Calculated properties

PBEsol on r²SCAN geometries gives an extra Co atom in amorphous SrTiO3 (charge 0, mean over cells' lowest sites) (remark: not checked against measurements; a learned potential made the glass) a solution energy (against bulk Co) of 2.00 eV and a solution energy (against a free Co atom) of -3.82 eV.
RPBE on rescaled r²SCAN geometries gives a sulfur interstitial defect in Al (Fm-3m) (energetically favored site, sulfur surrounded by 4 Al, supplied by H2S decomposition giving off H2) (remark: not checked against measurements) a solution energy (without zero-point energy) of 2.13 eV and a solution energy (with zero-point energy from r2SCAN) of 2.06 eV.